DFT results

HfPdCuAl (F-43m, cubic)
functional: DFT-r2SCAN
interband ε2 (0.5 eV): 5.9
interband ε2 (0.75 eV): 26
interband ε2 (1 eV): 35
interband ε2 (1.25 eV): 31
interband ε2 (1.5 eV): 26
interband ε2 (2 eV): 13

Y2Rh3CuSi4 (P-4m2)
functional: DFT-r2SCAN
interband ε2 (3 eV): 7.7
interband ε2 (5 eV): 7.0

FeRu$_{3}$O$_{6}$ (Cmmm, orthorhombic)
functional: r²SCAN+U
interband ε2 (0.5 eV): 19
interband ε2 (0.75 eV): 22
interband ε2 (1 eV): 16
interband ε2 (1.25 eV): 13
interband ε2 (1.5 eV): 12
interband ε2 (2 eV): 4.6

BiSc$_{6}$Te$_{5}$ (C2/m, monoclinic)
functional: r²SCAN+rVV10
interband ε2 (0.5 eV): 16
interband ε2 (0.75 eV): 6.1
interband ε2 (1 eV): 4.7
interband ε2 (1.25 eV): 4.9
interband ε2 (1.5 eV): 4.0
interband ε2 (2 eV): 5.0